Simulation summary

Compound & System & Theory & Remark & Isotropic ⁶⁷Zn hyperfine coupling a [MHz] & Axial ⁶⁷Zn hyperfine coupling b (A∥ = a + 2b) [MHz] \\
\hline
Ge & zinc in an interstitial position, at the measured lattice, charge +1, spin 1/2, about Td symmetry, nucleus: Zn with 10 Ge at 2.56 to 2.88 Å, part of the defect and with the most spin & PBEsol on HSE06 geometries & probably depends on the cell's size; the isotropic part lacks core polarization & 683 & 0.00 \\
ZnO & substitutional palladium on the zinc site, charge 0, spin 1, about Cs symmetry, nucleus: Zn with 4 O at 1.97 to 1.98 Å, 3.2 Å from the atom with the most spin & HSE06 & the isotropic part lacks core polarization & -2.18 & -0.19 \\